Formula, Symmetry, System, Functional, ΔE_sub [eV]
MgLa2SiO6, R-3, "Ga substituting for Mg, 1 in 7", r2SCAN+rVV10, 4.80